| Formula | Symmetry | Case | Method | Remark | Result |
|---|---|---|---|---|---|
| MgCdTe2 | Pmmn | 4 + 4 superlattice | r²SCAN | - | reflectance at 589 nm 34.88 %; refractive index at 589 nm 3.790; extinction coefficient at 589 nm 0.579; refractive index at 193 nm 1.550; extinction coefficient at 193 nm 2.232 |
| D019 Ti₃Sn | - | - | BEEF-vdW | - | reflectance at 589 nm 53.49 %; refractive index at 589 nm 3.144; extinction coefficient at 589 nm 3.141; refractive index at 193 nm 1.236; extinction coefficient at 193 nm 2.366 |
| molybdenum diarsenide (MoAs₂) | P6₃/mmc, No. 194 | - | TASK | - | reflectance at 589 nm 43.25 %; refractive index at 589 nm 4.338; extinction coefficient at 589 nm 1.442; refractive index at 193 nm 1.596; extinction coefficient at 193 nm 2.807 |
| Sn₂MoWO₈ | Pmm2, No. 25 | 2 + 2 superlattice | r²SCAN | doubtful: the cells may be in different spin or electronic states, so their differences needn't come from the stated change | reflectance at 589 nm 7.213 %; refractive index at 589 nm 1.331; extinction coefficient at 589 nm 0.552 |